Simulation summary

| Compound | Symmetry | Case | Theory | Remark | Result |
|---|---|---|---|---|---|
| scandium trialuminide | Pm3̄m, No. 221 | 1/2[11̄0](111) slip, interplanar spacing at the slip plane 2.29 Å, 3% compressive strain normal to the slip plane, work against the constant normal stress included | RPBE on r2SCAN geometries | not checked against measurements | unstable stacking energy, atoms relaxed only perpendicular to the fault plane 1093 mJ/m²; γ-surface energy at the full slip vector, atoms relaxed only perpendicular to the slip plane 626 mJ/m² |
| nickel monoaluminide | Pm3̄m, No. 221 | 1/2[11̄1](110) slip | RPBE on r2SCAN geometries | not checked against measurements | γ_usf, relaxed parallel as well as perpendicular to the slip plane 659 mJ/m² |
| calcium fluoride | Fm3̄m, No. 225 | 1/2[11̄0](110) slip, cut between adjacent atomic planes with a spacing of 1.92 Å | DFT (r2SCAN) | not checked against measurements | γ_usf, relaxed parallel as well as perpendicular to the slip plane 1433 mJ/m²; u_max/u_slip on the γ-line, relaxed both normal to the plane and sideways 0.5 |
| indium(III) phosphide | F4̄3m, No. 216 | 1/6[112̄](111) slip, glide set, p = 10×10²⁰ cm⁻³ | DFT (r2SCAN) | not checked against measurements | unstable stacking energy, atoms relaxed only perpendicular to the fault plane 925 mJ/m²; normalized displacement at the GSFE curve maximum, with atoms relaxed only normal to the fault plane 0.5; theoretical shear strength from the maximum slope of the γ-surface slip path, with relaxation only perpendicular to the slip plane 12.70 GPa; γ-surface energy at the full slip vector, atoms relaxed only perpendicular to the slip plane 18.4 mJ/m² |
| AlSb | F-43m | slip by 1/2[1-10] on (111), in the shuffle set, with 2×10²⁰ free electrons per cm³ | DFT (r2SCAN) | not checked against measurements | unstable stacking energy, atoms relaxed only perpendicular to the fault plane 953 mJ/m²; normalized displacement at the GSFE curve maximum, with atoms relaxed only normal to the fault plane 0.5; theoretical shear strength from the maximum slope of the γ-surface slip path, with relaxation only perpendicular to the slip plane 7.38 GPa |
| cadmium telluride | F4̄3m, No. 216 | 1/2[11̄0](111) slip, shuffle-type slip, 10×10²⁰ h⁺/cm³ of free carriers | HSE06 on r2SCAN geometries | not checked against measurements | unstable stacking energy, atoms relaxed only perpendicular to the fault plane 468 mJ/m² |
| ZnS | F-43m | slip by 1/2[1-10] on (111), in the shuffle set, with 2×10²⁰ free electrons per cm³ | HSE06 on r2SCAN geometries | not checked against measurements | γ_usf, relaxed parallel as well as perpendicular to the slip plane 824 mJ/m² |
| silicon carbide | F4̄3m, No. 216 | 1/6[112̄](111) slip, glide set, free-electron concentration of 2×10²⁰ cm⁻³ | PBEsol on r2SCAN geometries | not checked against measurements | unstable stacking energy, atoms relaxed only perpendicular to the fault plane 2919 mJ/m²; γ-surface energy at the full slip vector, atoms relaxed only perpendicular to the slip plane 8.4 mJ/m² |
| gallium(III) nitride | P6₃mc, No. 186 | 1/3[1̄21̄0](101̄0) slip, cut between planes with d = 1.84 Å, electron carrier density 2×10²⁰ cm⁻³ | PBEsol on r2SCAN geometries | not checked against measurements | unstable stacking energy, atoms relaxed only perpendicular to the fault plane 2352 mJ/m² |
| BeTe | F-43m | slip by 1/6[11-2] on (111), in the glide set, beside an intrinsic fault, as in twinning | DFT (r2SCAN) | not checked against measurements | γus (normal relaxation only, referenced to perfect crystal) 854 mJ/m²; normalized displacement at the GSFE curve maximum, with atoms relaxed only normal to the fault plane 0.5; theoretical shear strength from the maximum slope of the γ-surface slip path, with relaxation only perpendicular to the slip plane 12.16 GPa; total fault energy after complete slip with respect to the perfect lattice (normal relaxation only) 23.9 mJ/m² |
| indium(III) antimonide | F4̄3m, No. 216 | 1/2[11̄0](110) slip | LDA on r2SCAN geometries | not checked against measurements | γ_usf, relaxed parallel as well as perpendicular to the slip plane 784 mJ/m² |
| GaAs | F-43m | slip by 1/2[1-10] on (111), in the shuffle set, with 2×10²⁰ free holes per cm³ | PBEsol on r2SCAN geometries | not checked against measurements | γ_usf, relaxed parallel as well as perpendicular to the slip plane 1050 mJ/m² |
| indium(III) arsenide | F4̄3m, No. 216 | 1/6[112̄](111) slip, glide set, biaxially stretched by 2% parallel to the slip plane | LDA on r2SCAN geometries | not checked against measurements | unstable stacking energy, atoms relaxed only perpendicular to the fault plane 1016 mJ/m²; γ-surface energy at the full slip vector, atoms relaxed only perpendicular to the slip plane 45.8 mJ/m² |
| cobalt disilicide | Fm3̄m, No. 225 | 1/2[11̄0](111) slip, interplanar spacing at the slip plane 1.54 Å, 3% compressive strain normal to the slip plane, work against the constant normal stress included | PBEsol on r2SCAN geometries | not checked against measurements | unstable stacking energy, atoms relaxed only perpendicular to the fault plane 1788 mJ/m² |
| silicon | Fd3̄m, No. 227 | 1/6[112̄](111) slip, glide-set slip next to an existing ISF, twinning path | PBEsol on r2SCAN geometries | not checked against measurements | γus (normal relaxation only, referenced to perfect crystal) 1768 mJ/m²; total fault energy after complete slip with respect to the perfect lattice (normal relaxation only) 19.7 mJ/m² |
| TiSi2 | Cmcm | slip by [001] on (010), between atomic planes 1.58 Å apart, axes a < c < b | LDA on r2SCAN geometries | not checked against measurements | unstable stacking energy, atoms relaxed only perpendicular to the fault plane 2583 mJ/m² |
| boron nitride | F4̄3m, No. 216 | 1/2[11̄0](111) slip, shuffle-type slip, 2×10²⁰ e⁻/cm³ of free carriers | DFT (r2SCAN) | not checked against measurements | γ_usf, relaxed parallel as well as perpendicular to the slip plane 6898 mJ/m²; u_max/u_slip on the γ-line, relaxed both normal to the plane and sideways 0.5 |
| TaC | Fm-3m | slip by 1/2[1-10] on (110), under 3% compressive strain along the plane's normal, counting the work against that constant stress | PBEsol on r2SCAN geometries | not checked against measurements | unstable stacking energy, atoms relaxed only perpendicular to the fault plane 2702 mJ/m² |
| gallium(III) phosphide | P6₃mc, No. 186 | 1/3[1̄21̄0](101̄0) slip, glide between the more closely spaced pair of atomic layers, 1.11 Å apart | PBEsol on r2SCAN geometries | not checked against measurements | unstable stacking energy, atoms relaxed only perpendicular to the fault plane 1977 mJ/m² |
| palladium | Fm3̄m, No. 225 | 1/6[112̄](111) slip, 2% biaxial tensile strain in the plane | LDA on r2SCAN geometries | not checked against measurements | unstable stacking energy, atoms relaxed only perpendicular to the fault plane 311 mJ/m²; γ-surface energy at the full slip vector, atoms relaxed only perpendicular to the slip plane 200 mJ/m² |
| vanadium | Im3̄m, No. 229 | 1/2[11̄1](110) slip, 2% biaxial compressive strain in the plane | PBEsol on r2SCAN geometries | not checked against measurements | unstable stacking energy, atoms relaxed only perpendicular to the fault plane 726 mJ/m² |
| rhodium silicide | P2₁3, No. 198 | [010](001) slip, cut between adjacent atomic planes with a spacing of 1.43 Å | RPBE on r2SCAN geometries | not checked against measurements | unstable stacking energy, atoms relaxed only perpendicular to the fault plane 965 mJ/m² |
| dinickel silicide | Pnma, No. 62 | [100](001) slip, spacing of the two atomic layers either side of the cut: 0.64 Å, lattice constants in the order b < a < c | RPBE on r2SCAN geometries | not checked against measurements | unstable stacking energy, atoms relaxed only perpendicular to the fault plane 1334 mJ/m² |
| aluminum arsenide | F4̄3m, No. 216 | 1/2[11̄0](111) slip, shuffle-type slip, 2×10²⁰ h⁺/cm³ of free carriers | PBEsol on r2SCAN geometries | not checked against measurements | γ_usf, relaxed parallel as well as perpendicular to the slip plane 900 mJ/m² |
| Ge | Fd-3m | slip by 1/6[11-2] on (111), in the glide set, under 2% tensile biaxial strain in the plane | PBEsol on r2SCAN geometries | not checked against measurements | unstable stacking energy, atoms relaxed only perpendicular to the fault plane 1369 mJ/m²; γ-surface energy at the full slip vector, atoms relaxed only perpendicular to the slip plane 81.0 mJ/m² |
| osmium | P6₃/mmc, No. 194 | 1/3[11̄00](0001) slip, 2% biaxial tensile strain in the plane | PBEsol on r2SCAN geometries | not checked against measurements | unstable stacking energy, atoms relaxed only perpendicular to the fault plane 1393 mJ/m²; γ-surface energy at the full slip vector, atoms relaxed only perpendicular to the slip plane 876 mJ/m² |
| cadmium sulphide | P6₃mc, No. 186 | 1/3[1̄21̄0](101̄0) slip, cut between adjacent atomic planes with a spacing of 2.40 Å | LDA on r2SCAN geometries | not checked against measurements | unstable stacking energy, atoms relaxed only perpendicular to the fault plane 585 mJ/m² |
| PdSi | Pnma | slip by [010] on (001), between atomic planes 0.88 Å apart, axes b < a < c | RPBE on r2SCAN geometries | not checked against measurements | unstable stacking energy, atoms relaxed only perpendicular to the fault plane 1205 mJ/m² |
| zinc telluride | F4̄3m, No. 216 | 1/2[11̄0](111) slip, shuffle set, εxx = εyy = −2% with x and y in the slip plane | LDA on r2SCAN geometries | not checked against measurements | unstable stacking energy, atoms relaxed only perpendicular to the fault plane 735 mJ/m² |
| CoSi | P213 | slip by [010] on (001), between atomic planes 1.28 Å apart | RPBE on r2SCAN geometries | not checked against measurements | unstable stacking energy, atoms relaxed only perpendicular to the fault plane 1565 mJ/m² |
| titanium digermanide | Fddd, No. 70 | [010](101) slip, spacing of the two atomic layers either side of the cut: 1.03 Å, lattice constants in the order b < a < c | LDA on r2SCAN geometries | not checked against measurements | unstable stacking energy, atoms relaxed only perpendicular to the fault plane 2380 mJ/m² |
| zirconium mononitride | Fm3̄m, No. 225 | 1/6[1̄1̄2](111) slip | DFT (r2SCAN) | not checked against measurements | unstable stacking energy, atoms relaxed only perpendicular to the fault plane 1504 mJ/m²; normalized displacement at the GSFE curve maximum, with atoms relaxed only normal to the fault plane 0.58; theoretical shear strength from the maximum slope of the γ-surface slip path, with relaxation only perpendicular to the slip plane 23.17 GPa; γ-surface energy at the full slip vector, atoms relaxed only perpendicular to the slip plane 1035 mJ/m² |